First-principles data

With r2SCAN, we obtain for zircon-type lutetium(III) phosphate (I4₁/amd) an energy above hull of 0.0 meV/atom, a cohesive energy of 6.44 eV/atom and a density of 6.52 g/cm³. Measurements on LuPO4 (I41/amd) find a density of 6.5 g/cm³ (single crystal, Ce-activated).
Calculations on Sc₃TaO₇ (Cmcm) with r2SCAN yield an energy above hull of 108 meV/atom, a cohesive energy of 7.17 eV/atom, a density of 5.64 g/cm³ and a formation energy with spin-orbit coupling of -3.544 eV/atom.
Calculations on Li₂SO₄·H₂O (P2₁) with r2SCAN yield an energy above hull of 0.0 meV/atom, a cohesive energy of 4.24 eV/atom and a density of 2.08 g/cm³. In experiments on it, the density is 2.06 g/cm³ (monoclinic).
Calculations on BaLaAgSe₂S (Cmcm) with r2SCAN+rVV10 yield an energy above hull of 0.0 meV/atom, a cohesive energy of 4.93 eV/atom and a density of 5.80 g/cm³.
Calculations on Ag₂ZnGeS₄ (Pmn2₁) with r2SCAN yield an energy above hull of 13 meV/atom, a cohesive energy of 3.34 eV/atom and a density of 4.66 g/cm³. Measurements on Ag2ZnGeS4 (tetragonal) find a density of 4.6799 g/cm³ (calculated from X-ray cell).
Calculations on Ba₃SnO₅ (I4/mcm) with r2SCAN yield an energy above hull of 111 meV/atom, a cohesive energy of 5.15 eV/atom, a density of 6.10 g/cm³ and a formation energy with spin-orbit coupling of -2.532 eV/atom.
Calculations on AgBiF₄ (P4/mmm) with r2SCAN yield an energy above hull of 19 meV/atom, a cohesive energy of 3.56 eV/atom, a density of 7.16 g/cm³ and a formation energy with spin-orbit coupling of -2.013 eV/atom.
With r2SCAN, we obtain for AgSbO3 (Fd-3m) an energy above hull of 0.0 meV/atom, a cohesive energy of 3.94 eV/atom, a density of 6.78 g/cm³ and a formation energy with spin-orbit coupling of -1.140 eV/atom.
Calculations on Cu₂InAlSe₂S₂ (P1) with r2SCAN yield an energy above hull of 42 meV/atom, a cohesive energy of 3.82 eV/atom and a density of 4.78 g/cm³.
With r2SCAN, we obtain for La5Y3O12 (I212121) an energy above hull of 28 meV/atom, a cohesive energy of 7.03 eV/atom and a density of 5.61 g/cm³.
With r2SCAN, we obtain for BaBe(PO4)F (Cc) an energy above hull of 0.0 meV/atom, a cohesive energy of 5.86 eV/atom and a density of 4.34 g/cm³. Measurements on BaBe(PO4)F (babefphite, P1) find a density of 4.31 g/cm³ (measured specific gravity, natural mineral).
With r2SCAN+U, we obtain for NbVO₄ (P2₁/c) an energy above hull of 19 meV/atom and a density of 5.31 g/cm³.
With r2SCAN+rVV10, we obtain for Sr₈P₅F (I4̄) an energy above hull of 49 meV/atom, a cohesive energy of 4.00 eV/atom and a density of 3.78 g/cm³.
Calculations on Cs₇Cd₃Br₁₃ (I4/mcm) with r2SCAN+rVV10 yield an energy above hull of 9 meV/atom, a cohesive energy of 2.93 eV/atom and a density of 4.34 g/cm³.
Calculations on NaZnP (P4/nmm) with r2SCAN yield an energy above hull of 21 meV/atom, a cohesive energy of 2.51 eV/atom and a density of 3.55 g/cm³.
Calculations on LiCrS₂ (P3̄m1) with r2SCAN yield an energy above hull of 0.0 meV/atom, a cohesive energy of 4.04 eV/atom and a density of 3.24 g/cm³. In the lab, it shows a density of 3.26 g/cm³ (ordered NiAs type, X-ray density, X-ray diffraction).